Within HSE06, as a correction to r2SCAN+rVV10, the (1 1 0) face of cadmium dichloride [P42/mnm] is found to have a HSE06-calculated ionization energy (IE) of 8.89 eV and a HSE06 electron affinity of 4.94 eV.
Within HSE06, as a correction to r2SCAN+rVV10, the (0001) face of Cu1 F18 Nb3 [R-3] is found to have a HSE06-calculated ionization energy (IE) of 11.87 eV and a HSE06 electron affinity of the most stable surface of 8.18 eV.
The (1 0 0) face of Dy1 Na1 O2 [I41/amd] (against: CdTe) was studied in HSE06, as a correction to r2SCAN+rVV10 (remark: 4f levels left out), where its HSE06-calculated ionization energy (IE) equals 5.49 eV and its HSE06 electron affinity equals -0.39 eV.
Within HSE06, as a correction to r2SCAN+rVV10, the (010) surface of CsCuS [Cmcm] is found to have a HSE06-calculated ionization energy (IE) of 3.49 eV and a HSE06 electron affinity of the most stable surface of 0.80 eV.
Within HSE06, as a correction to r2SCAN+rVV10, the (0 0 1) face of Ca1 O4 Rb2 Sn1 [Pbcm] is found to have a HSE06-calculated ionization energy (IE) of 2.03 eV and a HSE06 electron affinity of -2.29 eV.
Within HSE06, as a correction to r2SCAN, the (0 1 0) face of Ba2 O7 Ta2 [Cmcm] (atoms: as cut) is found to have a HSE06-calculated ionization energy (IE) of 5.39 eV and a HSE06 electron affinity of 0.89 eV.
Within HSE06, as a correction to r2SCAN+rVV10, the (0 1 0) face of Cr1 O8 Si1 W1 [C2221] is found to have a HSE06-calculated ionization energy (IE) of 9.59 eV and a HSE06 electron affinity of the most stable surface of 6.98 eV.
Within HSE06, as a correction to r2SCAN+rVV10, the (0 1 0) face of silver tetrafluoroaurate [Cmc21] is found to have a HSE06-calculated ionization energy (IE) of 8.27 eV and a HSE06 electron affinity of the most stable surface of 5.52 eV.
The (001) surface of Cs4Li3MgSbTe3 [P4/nmm] was studied in HSE06, as a correction to r2SCAN+rVV10, where its HSE06-calculated ionization energy (IE) equals 1.89 eV and its HSE06 electron affinity of the most stable surface equals 0.47 eV.
Within HSE06, as a correction to r2SCAN+rVV10, the (10-14) face of As6 O25 Si5 [R-3] (against: CdTe) is found to have a HSE06-calculated ionization energy (IE) of 10.95 eV and a HSE06 electron affinity of 5.09 eV.
The (0 1 0) face of columbite nickel(II) niobate was studied in HSE06, as a correction to r2SCAN+U+rVV10 (remark: about 0.9 eV less on a face of like energy), where its HSE06-calculated ionization energy (IE) equals 8.72 eV and its HSE06 electron affinity of the most stable surface equals 4.62 eV.
The (0001) face of Ni1 O7 Tc1 V1 [P-3] was studied in HSE06, as a correction to r2SCAN+U+rVV10, where its HSE06-calculated ionization energy (IE) equals 9.50 eV and its HSE06 electron affinity of the most stable surface equals 6.24 eV.
Within HSE06, as a correction to r2SCAN+rVV10, the (1 0 0) face of Bi2 O9 V2 Zn1 [Cmc21] is found to have a HSE06-calculated ionization energy (IE) of 8.63 eV and a HSE06 electron affinity of the most stable surface of 6.71 eV.
The (0 1 0) face of F1 Hf1 La2 O7 Ta1 [P-1] (against: GaN) was studied in HSE06, as a correction to r2SCAN, where its HSE06-calculated ionization energy (IE) equals 7.85 eV and its HSE06 electron affinity equals 2.07 eV.
Within HSE06, as a correction to r2SCAN+rVV10, the (0001) face of Al1 Cs1 Te4 Zn2 [P3221] is found to have a HSE06-calculated ionization energy (IE) of 4.74 eV and a HSE06 electron affinity of the most stable surface of 2.63 eV.
The (0 0 1) face of lithium hexafluorobismuthate [P-1] was studied in HSE06, as a correction to r2SCAN+rVV10, where its HSE06-calculated ionization energy (IE) equals 12.23 eV and its HSE06 electron affinity of the most stable surface equals 8.14 eV.